Calculated properties

formula & space group & functional & remark & enthalpy of mixing ΔH$_{mix}$ from the R3m end members CdHg$_{4}$Se$_{2}$Te$_{3}$ and CdHg$_{4}$S$_{2}$Te$_{3}$ [meV atom⁻¹] \\
\hline
monoclinic Cd1 Hg4 S1 Se1 Te3 & Pm, monoclinic & MS-PBEl & doubtful: it includes the strain energy of another functional's geometry & -0.126 \\
monoclinic Cd2 Hg8 S3 Se1 Te6 & Pm, monoclinic & hybrid DFT (HSE06) & doubtful: it includes the strain energy of another functional's geometry & 0.120 \\